RPBE predicts that a Re-for-Al substitution in Al₃Sc [Pm3̄m] (remark: not checked against measurements) has a relative formation energy of Re (most stable site = 0) under extreme Al-rich conditions, at which a native defect forms at no energy cost of 0.34 eV, a relative formation energy of Re (most stable site = 0) under extreme Sc-rich conditions, at which a native defect forms at no energy cost of 0.00 eV and a formation energy relative to the most stable Re site, at the midpoint of the chemical potential range of 0.00 eV.
r2SCAN gives a Re-for-Al substitution in CuAl₂ [I4/mcm] (remark: not checked against measurements) a relative formation energy of Re (most stable site = 0) under extreme Cu-rich conditions, at which a native defect forms at no energy cost of 0.00 eV, a relative formation energy of Re (most stable site = 0) under extreme Al-rich conditions, at which a native defect forms at no energy cost of 1.22 eV and a formation energy relative to the most stable Re site, at the midpoint of the chemical potential range of 0.55 eV.
RPBE gives a Re-for-Co substitution in CoSi [P2₁3] (remark: not checked against measurements; it's magnetic in only some functionals) a relative formation energy of Re (most stable site = 0) under extreme Co-rich conditions, at which a native defect forms at no energy cost of 0.39 eV, a relative formation energy of Re (most stable site = 0) under extreme Si-rich conditions, at which a native defect forms at no energy cost of 0.00 eV and a formation energy relative to the most stable Re site, at the midpoint of the chemical potential range of 0.00 eV.